Simulation summary

Within DFT-HSE06, AgCuSe₆ (C2/m) is found to have a near-Fermi-level density of states (DOS, window half-width ≈ 0.2 eV) of 0.266 states/eV per atom.